| Compound | Space group | Case | Method | Result |
|---|---|---|---|---|
| ZnPd5Br2 | - | sheet | DFT (r2SCAN) | density of electronic states g(E) within roughly 0.2 eV on either side of the Fermi level 0.785 states/eV per atom |
| Gd11Ni4Ag9 intermetallic | Cmmm | - | PBE+U | largest local spin magnetic moment μ_spin 7.080 μ_B |
| TiNiCuAl intermetallic | P4mm | (001) biaxial strain, ε = -1.2% | DFT (LDA) | theoretical band-gap energy 0.0 eV |
| Al6PAs5 | P3m1 | - | GFN1-xTB (tight binding) | c44 25.54 GPa; Poisson's ratio (Voigt–Reuss–Hill average) 0.312; empirical Vickers hardness estimate 4.429 GPa; isotropic aggregate VP 5.437 km/s; shear sound speed (polycrystalline) 2.840 km/s; Debye temperature from elastic constants 339.7 K |